RbK5Cl6 (space group C2/m), +2.25% biaxial strain in the (100) plane by PBE+D3 => hole mass (harmonic mean over directions) 1.822 m_e, energy relative to the unstrained cell 2.503 meV/atom, mean in-plane stress, positive in tension 0.520 GPa
AgBiCrMoO8 (space group I-4), -3% biaxial strain in the (110) plane, other dimensions held by PBE => energy relative to the unstrained cell 15.43 meV/atom, mean in-plane stress, positive in tension -6.341 GPa